Simulation summary

When aqueous [Ag(NH2OH)(H2O)2]⁺ (trigonal planar, singlet, ligand bound by 1 amine N, protonated at O on N; ligand, in any protonation state: hydroxylamine) is calculated with B3LYP-D4/C-PCM with 12 explicit outer waters, the average bond distance between Ag and the amine N of the ligand is 2.214 Å, the mean Ag–O(water) bond distance is 2.357 Å, the number of H-bonds donated to outer-shell waters is 6 and the count of accepted hydrogen bonds from outer-sphere water is 3.